Computed values

r²SCAN gives Cu2CdSe6 [Pmn21] (no spin) a density of 6.12 g/cm^3, a crystal binding energy relative to isolated atoms of 2.88 eV per atom and a total density of states (TDOS) at EF of 0.38 per eV per atom.